According to r2SCAN+rVV10 with HSE06 band edges, a film of cubic NaCl (100) on mullite-type Bi2Al4O9 (001) has a valence offset (film less substrate) of -1.43 eV and a conduction offset (film less substrate) of 1.40 eV.